Simulation summary

revTPSS predicts that Ga4Ca [C2/m, no. 12] has a density of states within about 0.4 eV of the Fermi level of 0.233 states/eV per atom.